With transition-state theory on PBEsol, we obtain for a single Ru adatom on Mo(100) (remark: the same calculation in r2SCAN+rVV10 missed its lab check on barriers; a lower route may have been missed; a lower site may have been missed) an adatom hop rate per path along the second-easiest diffusion direction at 25 °C of 2.4e-11 s⁻¹, an adatom hop rate per path along the second-easiest diffusion direction at 100 °C of 9.7e-07 s⁻¹, an adatom hop rate per path along the second-easiest diffusion direction at 250 °C of 0.17 s⁻¹ and an adatom hop rate per path along the second-easiest diffusion direction at 400 °C of 140 s⁻¹.
With transition-state theory on rev-vdW-DF2 with r2SCAN+rVV10's prefactor, we obtain for a lone Si ad-atom directly on AlN(10-10), with no layer in between (remark: the same calculation in r2SCAN+rVV10 missed its lab check on barriers) an adatom hop rate per path along the second-easiest diffusion direction at 25 °C of 2.5e-20 s⁻¹, an adatom hop rate per path along the second-easiest diffusion direction at 100 °C of 9.5e-14 s⁻¹, an adatom hop rate per path along the second-easiest diffusion direction at 250 °C of 3e-06 s⁻¹ and an adatom hop rate per path along the second-easiest diffusion direction at 400 °C of 0.043 s⁻¹.
With transition-state theory on rev-vdW-DF2, we obtain for a single Cl atom adsorbed on the distorted bare (100) surface of cubic TaN (remark: the same calculation in r2SCAN+rVV10 missed its lab check on barriers; the saddle is unconfirmed; a soft, vacancy-free slab, unlike the real crystal) an adatom hop rate per path along the second-easiest diffusion direction at 25 °C of 9200 s⁻¹, an adatom hop rate per path along the second-easiest diffusion direction at 100 °C of 450000 s⁻¹, an adatom hop rate per path along the second-easiest diffusion direction at 250 °C of 3.8e+07 s⁻¹ and an adatom hop rate per path along the second-easiest diffusion direction at 400 °C of 4.4e+08 s⁻¹.
With transition-state theory on RPBE with r2SCAN+rVV10's prefactor, we obtain for a single ruthenium adatom on W(110) whose surface layer is a quarter Sb (remark: not checked against measurements; the adatom is metastable, as it's lower once it enters or rearranges the surface; the adatom is partly embedded, or the surface buckles under it; the added element's arrangement is assumed) an adatom hop rate per path along the second-easiest diffusion direction at 25 °C of 8.4e-09 s⁻¹, an adatom hop rate per path along the second-easiest diffusion direction at 100 °C of 0.00011 s⁻¹, an adatom hop rate per path along the second-easiest diffusion direction at 250 °C of 5.5 s⁻¹ and an adatom hop rate per path along the second-easiest diffusion direction at 400 °C of 2200 s⁻¹.
With transition-state theory on rev-vdW-DF2 with r2SCAN+rVV10's prefactor, we obtain for a single Cu adatom on clean NiSi(010) (Pnma setting with b as the shortest axis) (remark: the same calculation in r2SCAN+rVV10 missed its lab check on barriers; the adatom is metastable, as it's lower once it enters or rearranges the surface; the thin slab distorts; the surface is metastable, as it has a lower form) an adatom hop rate per path along the second-easiest diffusion direction at 25 °C of 4e-07 s⁻¹, an adatom hop rate per path along the second-easiest diffusion direction at 100 °C of 0.0027 s⁻¹, an adatom hop rate per path along the second-easiest diffusion direction at 250 °C of 64 s⁻¹ and an adatom hop rate per path along the second-easiest diffusion direction at 400 °C of 17000 s⁻¹.
Calculations on an isolated Al adatom on the clean p(2×2) buckled-dimer Si(100) surface with transition-state theory on PBEsol with r2SCAN+rVV10's prefactor (remark: the same calculation in r2SCAN+rVV10 missed its lab check on barriers) yield an adatom hop rate per path along the second-easiest diffusion direction at 25 °C of 32000 s⁻¹, an adatom hop rate per path along the second-easiest diffusion direction at 100 °C of 1.6e+06 s⁻¹, an adatom hop rate per path along the second-easiest diffusion direction at 250 °C of 1.5e+08 s⁻¹ and an adatom hop rate per path along the second-easiest diffusion direction at 400 °C of 1.8e+09 s⁻¹.
With transition-state theory on PBEsol, we obtain for a lone Ru ad-atom on Rh(110) (remark: the same calculation in r2SCAN+rVV10 missed its lab check on barriers; functionals disagree on its spin) an adatom hop rate per path along the second-easiest diffusion direction at 25 °C of 1.3e-18 s⁻¹, an adatom hop rate per path along the second-easiest diffusion direction at 100 °C of 1.4e-12 s⁻¹, an adatom hop rate per path along the second-easiest diffusion direction at 250 °C of 1.1e-05 s⁻¹ and an adatom hop rate per path along the second-easiest diffusion direction at 400 °C of 0.072 s⁻¹.